Simulation summary

| Crystal | Symmetry | Case | Functional | Result |
|---|---|---|---|---|
| Zn2Si2SbAs3 | C2, #5 | Au_Zn | r2SCAN, against HSE06's band edges | acceptor ionisation energy (EA − EV) 0.20 eV; ionization energy of the deepest defect level, measured from the nearer band edge 0.20 eV |
| YSc3O6 | P2_1/m, #11 | Ca_Sc | r2SCAN, against HSE06's band edges | acceptor ionisation energy (EA − EV) 0.54 eV; ionization energy of the deepest defect level, measured from the nearer band edge 0.54 eV |
| Ag2SiSe3 | Cmc2_1, #36 | vanadium-on-Si substitution | r2SCAN+rVV10, against HSE06's band edges | acceptor ionisation energy (EA − EV) 1.00 eV; ionization energy of the deepest defect level, measured from the nearer band edge 0.49 eV; defect PL peak position 0.81 eV; classical capture barrier 0.90 eV |
| Bi24V2O41 | P222, #16 | Na_Bi | r2SCAN, against HSE06's band edges | acceptor ionisation energy (EA − EV) 0.74 eV; ionization energy of the deepest defect level, measured from the nearer band edge 0.74 eV |
| In4GeS4 | Pa-3, #205 | Zn_In | r2SCAN, against HSE06's band edges | acceptor ionisation energy (EA − EV) 0.61 eV; ionization energy of the deepest defect level, measured from the nearer band edge 0.61 eV; defect PL peak position 0.74 eV; classical capture barrier 0.20 eV |
| Mg2TeSe | R3m, #160 | Na_Mg | r2SCAN+rVV10, against HSE06's band edges | acceptor ionisation energy (EA − EV) 0.44 eV; ionization energy of the deepest defect level, measured from the nearer band edge 0.44 eV |
| Zn3BeSe4 | P-43m, #215 | Ag_Zn | r2SCAN, against HSE06's band edges | acceptor ionisation energy (EA − EV) 0.88 eV; ionization energy of the deepest defect level, measured from the nearer band edge 0.88 eV |
| alpha-tetraarsenic tetrasulfide | - | C_S | r2SCAN+rVV10, against HSE06's band edges | acceptor ionisation energy (EA − EV) 1.45 eV; ionization energy of the deepest defect level, measured from the nearer band edge 0.81 eV; defect PL peak position 1.01 eV; classical capture barrier 0.67 eV |